DFT results

Q: What does r2SCAN+rVV10 give for LaPdBi in P6_3mc?
A: The imaginary dielectric function ε_2 (interband only) at 0.5 eV is 11, the imaginary dielectric function ε_2 (interband only) at 0.75 eV is 6.8, the imaginary dielectric function ε_2 (interband only) at 1 eV is 6.3, the imaginary dielectric function ε_2 (interband only) at 1.25 eV is 10, the imaginary dielectric function ε_2 (interband only) at 1.5 eV is 15 and the imaginary dielectric function ε_2 (interband only) at 2 eV is 30.

Q: What does r2SCAN give for Ta5W6Mo in Immm?
A: The imaginary dielectric function ε_2 (interband only) at 3 eV is 19 and the imaginary dielectric function ε_2 (interband only) at 5 eV is 21.

Q: What does r2SCAN give for TiZnInGa in Pmmm?
A: The imaginary dielectric function ε_2 (interband only) at 0.5 eV is 13, the imaginary dielectric function ε_2 (interband only) at 0.75 eV is 13, the imaginary dielectric function ε_2 (interband only) at 1 eV is 14, the imaginary dielectric function ε_2 (interband only) at 1.25 eV is 15, the imaginary dielectric function ε_2 (interband only) at 1.5 eV is 19 and the imaginary dielectric function ε_2 (interband only) at 2 eV is 27.

Q: What does r2SCAN give for Pd5ZnAl2 in I4/mmm?
A: The imaginary dielectric function ε_2 (interband only) at 3 eV is 8.1 and the imaginary dielectric function ε_2 (interband only) at 5 eV is 5.9.

Q: What does r2SCAN give for Fe5Ni2Pt in I4/mmm?
A: The imaginary dielectric function ε_2 (interband only) at 0.5 eV is 61, the imaginary dielectric function ε_2 (interband only) at 0.75 eV is 26, the imaginary dielectric function ε_2 (interband only) at 1 eV is 23, the imaginary dielectric function ε_2 (interband only) at 1.25 eV is 26, the imaginary dielectric function ε_2 (interband only) at 1.5 eV is 24 and the imaginary dielectric function ε_2 (interband only) at 2 eV is 24.

Q: What does r2SCAN give for Ba3Mg2In in Cmmm?
A: The imaginary dielectric function ε_2 (interband only) at 0.5 eV is 64, the imaginary dielectric function ε_2 (interband only) at 0.75 eV is 31, the imaginary dielectric function ε_2 (interband only) at 1 eV is 20, the imaginary dielectric function ε_2 (interband only) at 1.25 eV is 15, the imaginary dielectric function ε_2 (interband only) at 1.5 eV is 16 and the imaginary dielectric function ε_2 (interband only) at 2 eV is 12.

Task: estimate the r2SCAN result for Sc2BiP in R-3m.
Answer: imaginary dielectric function ε_2 (interband only) at 3 eV 16 and imaginary dielectric function ε_2 (interband only) at 5 eV 8.3

Q: What does r2SCAN give for Pd5Pt5Cu2 in C2/m?
A: The imaginary dielectric function ε_2 (interband only) at 3 eV is 12 and the imaginary dielectric function ε_2 (interband only) at 5 eV is 4.5.